{"formula": "InGaZnO4 (amorphous)", "case": "O atom (bonded to 2 Ga and 2 Zn at 1.89 to 2.29 Å), no defects, quench #5", "xc": "LAK on r2SCAN geometries", "remark": "such values missed their lab check; a learned potential made the glass", "¹⁷O quadrupole coupling constant (C_Q) [MHz]": -1.55}